Calculated properties

HSE06 on r²SCAN geometries gives a Ga atom (bonded to 5 O at 1.88 to 2.04 Å) in amorphous In-Ga-Zn oxide (In:Ga:Zn = 3:2:1) (defect-free, quenched sample 2) (remark: such values missed their lab check; a learned potential made the glass) a C_Q(⁷¹Ga) of -7.7 MHz.

LAK on r²SCAN geometries gives a Ga atom (neighbours O at 1.88, 1.89 and 1.90 Å; H at 1.54 Å; nearest metal Ga at 3.01 Å; 1.54 Å from the defect) at an O vacancy holding two H (charge 0; as two H on metals; the missing O was bonded to 1 In, 1 Ga and 2 Zn; nearest metals Zn at 1.7 Å, Ga at 1.9 Å, Zn at 2.3 Å, In at 2.4 Å and Zn at 3.5 Å) in amorphous In-Ga-Zn oxide (In:Ga:Zn = 1:3:2) (remark: such values missed their lab check; a learned potential made the glass; the sign means little, as η is near 1) a C_Q(⁷¹Ga) of -28.3 MHz and an EFG asymmetry parameter η of 0.96.

r2SCAN meta-GGA gives a Ga atom (bonded to 4 O; 3.48 Å from the defect) at interstitial H (charge -1; as H on metal; nearest metals Zn at 1.6 Å, Zn at 1.8 Å, Zn at 1.9 Å, Zn at 3.3 Å and Zn at 3.4 Å) in non-crystalline Ga-Zn oxide of metal composition Ga:Zn = 1:5 (remark: such values missed their lab check; a learned potential made the glass; usually not the lowest form at this charge; the sign means little, as η is near 1) a C_Q(⁷¹Ga) of -13.0 MHz and an EFG asymmetry parameter η of 1.

LAK on r²SCAN geometries predicts that a Ga atom (neighbours O at 1.86, 1.88 and 1.88 Å; H at 1.57 Å; nearest metal Zn at 2.94 Å; 1.57 Å from the defect) at an O vacancy holding one H (charge -1; as H on metal; the missing O was bonded to 2 Ga and 2 Zn; nearest metals Ga at 1.8 Å, Zn at 2.5 Å, Ga at 2.9 Å, In at 3.3 Å and Zn at 3.5 Å) in amorphous InGaZnO4 with a low mass density of 5.24 g cm⁻³ (remark: such values missed their lab check; a learned potential made the glass; it may ionize in a larger cell; metals trap two of the electrons, and in HSE06 such forms are almost never as stable as charge +1; includes a lasting rearrangement of the glass; the sign means little, as η is near 1) has a C_Q(⁷¹Ga) of -18.4 MHz and an EFG asymmetry parameter η of 0.91.

r²SCAN with semicore states predicts that a Ga atom (bonded to 5 O at 1.89 to 2.16 Å) in non-crystalline Ga-Zn oxide of metal composition Ga:Zn = 5:1 (pristine, quenched model 2) (remark: such values missed their lab check; a learned potential made the glass) has a C_Q(⁷¹Ga) of -12.6 MHz.

HSE06 on r²SCAN geometries predicts that a Ga atom (bonded to 4 O; to 5 O without the defect; 3.37 Å from the defect) at interstitial H (charge +1; as a hydroxyl; nearest metals Zn at 2.3 Å, Zn at 2.6 Å, Zn at 2.6 Å, In at 2.7 Å and In at 2.8 Å) in amorphous In-Ga-Zn oxide (In:Ga:Zn = 1:1:2) (remark: such values missed their lab check; a learned potential made the glass) has a C_Q(⁷¹Ga) of 19.4 MHz.

LAK on r²SCAN geometries predicts that a Ga atom (bonded to 4 O; 2.39 Å from the defect) at an O vacancy holding one H (charge -1; as H on metal; the missing O was bonded to 3 Ga; nearest metals Ga at 1.8 Å, Ga at 2.4 Å, Ga at 2.5 Å, Ga at 2.6 Å and Zn at 3.0 Å) in non-crystalline Ga-Zn oxide of metal composition Ga:Zn = 2:1 (remark: such values missed their lab check; a learned potential made the glass; metals trap two of the electrons, and in HSE06 such forms are almost never as stable as charge +1; the sign means little, as η is near 1) has a C_Q(⁷¹Ga) of 11.5 MHz.

r2SCAN meta-GGA predicts that a Ga atom (bonded to 4 O at 1.82 to 1.86 Å) in amorphous 2:2:1 indium-gallium-zinc oxide (pristine, quenched model 1) (remark: such values missed their lab check; a learned potential made the glass) has a C_Q(⁷¹Ga) of -14.2 MHz and an EFG asymmetry parameter η of 0.73.

r2SCAN meta-GGA predicts that a Ga atom (bonded to 5 O; 2.84 Å from the defect) at interstitial H (charge -1; as a hydroxyl; nearest metals Ga at 2.4 Å, Ga at 2.4 Å, Ga at 2.5 Å, Ga at 2.8 Å and Ga at 3.2 Å) in non-crystalline Ga2O3 (remark: such values missed their lab check; a learned potential made the glass; metals trap two of the electrons, and in HSE06 such forms are almost never as stable as charge +1; includes a lasting rearrangement of the glass) has a C_Q(⁷¹Ga) of 13.2 MHz and an EFG asymmetry parameter η of 0.62.

LAK on r²SCAN geometries predicts that a Ga atom (bonded to 4 O; 3.95 Å from the defect) at an O vacancy (charge +2; the missing O was bonded to 3 In; nearest metals In at 2.1 Å, In at 2.2 Å, In at 2.6 Å, In at 2.7 Å and Zn at 3.6 Å) in amorphous 3:1:2 indium-gallium-zinc oxide (remark: such values missed their lab check; a learned potential made the glass) has a C_Q(⁷¹Ga) of -18.1 MHz.

HSE06 on r²SCAN geometries gives a Ga atom (bonded to 4 O; 3.39 Å from the defect) at an O vacancy holding two H (charge +2; as one H on metal and a hydroxyl; the missing O was bonded to 4 In; nearest metals In at 2.1 Å, In at 2.3 Å, In at 2.6 Å, In at 2.6 Å and In at 3.3 Å) in amorphous 4:2:3 indium-gallium-zinc oxide (remark: such values missed their lab check; a learned potential made the glass) a C_Q(⁷¹Ga) of 15.9 MHz.

HSE06 on r²SCAN geometries gives a Ga atom (bonded to 5 O; 3.41 Å from the defect) at interstitial H (charge -1; as H on metal; nearest metals In at 1.7 Å, In at 2.1 Å, Zn at 2.5 Å, In at 3.2 Å and In at 3.4 Å) in amorphous In-Ga-Zn oxide (In:Ga:Zn = 2:1:1) (remark: such values missed their lab check; a learned potential made the glass; usually not the lowest form at this charge; includes a lasting rearrangement of the glass) a C_Q(⁷¹Ga) of -14.4 MHz.